Calculated properties

fluorinated m-ZrO₂(1̄11) with 18.0 F/nm², reaction Zr(OH)* + 3 F* → Zr vacancy + ZrF3(OH)(g) at a top Zr atom (originally bonded to 6 F; already out on the surface, 6.4 Å from its lattice site), in a rebuilt form of the surface, 1.33 nm² cell | r²SCAN+rVV10 (remark: not checked against measurements; includes a rearrangement of the surface; the surface has many rebuilt forms, and lower ones may exist; the surface is metastable, as it has a lower form) | ΔE_des of the etch product: 2.86 eV